First-principles data

DFT-r2SCAN gives Cu2LaZn2 [I4/mmm, #139] a 5d-projected local density of states at the Fermi level per eV per lanthanum atom of 1.26, a 4f-projected local density of states at the Fermi level per eV per lanthanum atom of 0.15, a 3d-projected local density of states at the Fermi level per eV per copper atom of 0.092 and a 3d-projected local density of states at the Fermi level per eV per zinc atom of 0.009.
DFT-r2SCAN predicts that CdINiO6 [P-31c, #163] has an electron band mass of 7.70 mₑ.